Calculated properties

r²SCAN+rVV10 with HSE06 band edges run on CuAlTe2 (001)/Nb2Se9 (001) junction finished: valence band discontinuity ΔEv (positive if higher in CuAlTe2) = 0.36 eV, conduction band discontinuity ΔEc (positive if higher in CuAlTe2) = 0.98 eV
r²SCAN+rVV10 with HSE06 band edges run on CuRhO2 (10-14)/cubic LaAlO3 (110) junction finished: valence band discontinuity ΔEv (positive if higher in CuRhO2) = 1.80 eV, conduction band discontinuity ΔEc (positive if higher in CuRhO2) = -0.78 eV
r²SCAN+rVV10 with HSE06 band edges run on AlGaN2 (100) [wurtzite (11-20)]/CuBSe2 (101) junction finished: valence band discontinuity ΔEv (positive if higher in AlGaN2) = -2.08 eV, conduction band discontinuity ΔEc (positive if higher in AlGaN2) = -0.04 eV
r²SCAN+rVV10 with HSE06 band edges run on Sr2SnS4 (010)/rhombohedral InSe (0001) junction finished: valence band discontinuity ΔEv (positive if higher in Sr2SnS4) = 0.22 eV, conduction band discontinuity ΔEc (positive if higher in Sr2SnS4) = 2.68 eV
r²SCAN+rVV10 with HSE06 band edges run on Zn2V2O7 (111)/CaO (100) junction finished: valence band discontinuity ΔEv (positive if higher in Zn2V2O7) = -1.40 eV, conduction band discontinuity ΔEc (positive if higher in Zn2V2O7) = -3.26 eV
HSE06 run on P-4m2 InGaP2(112) [zincblende (110)] on P-4m2 AlInAs2(112) [zincblende (110)], fit 2 (remark: not checked against measurements) finished: valence band discontinuity ΔEv (positive if higher in InGaP2) = -0.25 eV, conduction band discontinuity ΔEc (positive if higher in InGaP2) = 0.13 eV
r²SCAN+rVV10 run on ZnTe (110)/CuAlTe2 (110) junction finished: valence band discontinuity ΔEv (positive if higher in ZnTe) = -0.39 eV
r²SCAN+rVV10 with HSE06 band edges run on LaN (100)/SrSiO3 (100) junction finished: valence band discontinuity ΔEv (positive if higher in LaN) = 4.62 eV, conduction band discontinuity ΔEc (positive if higher in LaN) = -1.20 eV
r²SCAN+rVV10 with HSE06 band edges run on Si (110)/InSb (110) junction finished: valence band discontinuity ΔEv (positive if higher in Si) = 0.01 eV, conduction band discontinuity ΔEc (positive if higher in Si) = 1.03 eV [experimental value: the interface of Si with InSb: valence band offset = 0 eV (in size, (110) face, amorphous Si on InSb(110), photoemission), conduction band offset = 0.94 eV (in size, (110) face, amorphous Si overlayer, photoemission)]
HSE06 run on Ge (110)/GaAs (110) junction finished: valence band discontinuity ΔEv (positive if higher in Ge) = 0.60 eV [experimental value: the interface of GaAs with Ge: valence band offset = 0.53 eV (Ge's edge is the higher, (110) face, XPS core levels)]
r²SCAN+rVV10 with HSE06 band edges run on GeAsSe (001)/Sc2O3 (100) junction finished: valence band discontinuity ΔEv (positive if higher in GeAsSe) = 0.98 eV, conduction band discontinuity ΔEc (positive if higher in GeAsSe) = -2.43 eV
r²SCAN+rVV10 with HSE06 band edges run on CaO2H2 (0001)/BaNiF6 (11-20) junction finished: valence band discontinuity ΔEv (positive if higher in CaO2H2) = 2.65 eV, conduction band discontinuity ΔEc (positive if higher in CaO2H2) = 4.81 eV
HSE06 run on GaP (100)/cubic ZnS (100) junction, lattice match 2 finished: valence band discontinuity ΔEv (positive if higher in GaP) = 0.71 eV [experimental value: the interface of ZnS with GaP: valence band offset = 0.83 eV (GaP's edge is the higher)]
r²SCAN+rVV10 with HSE06 band edges run on RbSmO2 (10-14)/Cs2S3 (110) junction (remark: 4f levels left out) finished: valence band discontinuity ΔEv (positive if higher in RbSmO2) = -0.78 eV, conduction band discontinuity ΔEc (positive if higher in RbSmO2) = 1.69 eV
r²SCAN+rVV10 with HSE06 band edges run on cubic C (100)/Y2GeO5 (110) junction finished: valence band discontinuity ΔEv (positive if higher in C) = 3.34 eV, conduction band discontinuity ΔEc (positive if higher in C) = 2.78 eV
r²SCAN+rVV10 with HSE06 band edges run on P63mc InN(10-10) on I41/a NbO2(100) finished: valence band discontinuity ΔEv (positive if higher in InN) = -0.46 eV, conduction band discontinuity ΔEc (positive if higher in InN) = -1.30 eV
r²SCAN+rVV10 with HSE06 band edges run on P63mc AlN(10-10) on Fm-3m PbSe(100) finished: valence band discontinuity ΔEv (positive if higher in AlN) = -2.18 eV
r²SCAN+rVV10 with HSE06 band edges run on Cu2SiS3 (010)/K2Se3 (100) junction finished: valence band discontinuity ΔEv (positive if higher in Cu2SiS3) = 0.71 eV, conduction band discontinuity ΔEc (positive if higher in Cu2SiS3) = 1.74 eV
r²SCAN+rVV10 with HSE06 band edges run on PbTe (100)/CaO (100) junction finished: valence band discontinuity ΔEv (positive if higher in PbTe) = 1.69 eV
r²SCAN+rVV10 run on I-42d AgInTe2(110) on P-4m2 InGaSb2(100) [zincblende (110)] (remark: not checked against measurements) finished: valence band discontinuity ΔEv (positive if higher in AgInTe2) = -0.43 eV, conduction band discontinuity ΔEc (positive if higher in AgInTe2) = 0.10 eV
r²SCAN+rVV10 with dielectric-dependent hybrid r²SCAN band edges run on InAs (110)/cubic CdSe (110) junction finished: valence band discontinuity ΔEv (positive if higher in InAs) = 1.02 eV
r²SCAN+rVV10 with HSE06 band edges run on AlP (110)/ZnPtF6 (01-12) junction finished: valence band discontinuity ΔEv (positive if higher in AlP) = 2.12 eV, conduction band discontinuity ΔEc (positive if higher in AlP) = 0.11 eV
r²SCAN+rVV10 with HSE06 band edges run on I-42d CuAlTe2(110) on P-4m2 AlInAs2(112) [zincblende (110)], fit 2 (remark: not checked against measurements) finished: valence band discontinuity ΔEv (positive if higher in CuAlTe2) = 0.14 eV, conduction band discontinuity ΔEc (positive if higher in CuAlTe2) = 0.85 eV
r²SCAN+rVV10 with HSE06 band edges run on I41/a BaWO4(001) on P-4m2 InGaAs2(001) [zincblende (100)] finished: valence band discontinuity ΔEv (positive if higher in BaWO4) = -4.37 eV, conduction band discontinuity ΔEc (positive if higher in BaWO4) = 1.28 eV
r²SCAN+rVV10 with HSE06 band edges run on AlP (110)/BaTe (100) junction finished: valence band discontinuity ΔEv (positive if higher in AlP) = -0.40 eV, conduction band discontinuity ΔEc (positive if higher in AlP) = -0.18 eV
r²SCAN+rVV10 with HSE06 band edges run on HfO2 (010) (Pbca)/AlGaN2 (100) [wurtzite (11-20)] junction finished: valence band discontinuity ΔEv (positive if higher in HfO2) = -1.30 eV, conduction band discontinuity ΔEc (positive if higher in HfO2) = 0.32 eV
r²SCAN+rVV10 with HSE06 band edges run on SrZn2As2 (0001)/MnTe (0001) junction finished: valence band discontinuity ΔEv (positive if higher in SrZn2As2) = 0.72 eV, conduction band discontinuity ΔEc (positive if higher in SrZn2As2) = 0.75 eV
r²SCAN+rVV10 with HSE06 band edges run on Bi2MgO6 (110)/Li2S (110) junction finished: valence band discontinuity ΔEv (positive if higher in Bi2MgO6) = -0.53 eV, conduction band discontinuity ΔEc (positive if higher in Bi2MgO6) = -3.78 eV
r²SCAN+rVV10 with HSE06 band edges run on cubic CdS (110)/CuAlTe2 (110) junction, lattice match 4 (remark: this method missed its lab check) finished: valence band discontinuity ΔEv (positive if higher in CdS) = -1.27 eV, conduction band discontinuity ΔEc (positive if higher in CdS) = -1.27 eV
r²SCAN+rVV10 with HSE06 band edges run on Pmn21 Cu2HgSiS4(010) on I4/mmm Dy2O2Te(101) (remark: 4f levels left out) finished: valence band discontinuity ΔEv (positive if higher in Cu2HgSiS4) = -1.12 eV, conduction band discontinuity ΔEc (positive if higher in Cu2HgSiS4) = -1.15 eV
r²SCAN+rVV10 with HSE06 band edges run on CaWO4 (112)/CaF2 (111) junction finished: valence band discontinuity ΔEv (positive if higher in CaWO4) = 0.83 eV, conduction band discontinuity ΔEc (positive if higher in CaWO4) = -3.08 eV
r²SCAN+rVV10 with HSE06 band edges run on SiO2 (001) (P41212)/PbSe (100) junction finished: valence band discontinuity ΔEv (positive if higher in SiO2) = -3.76 eV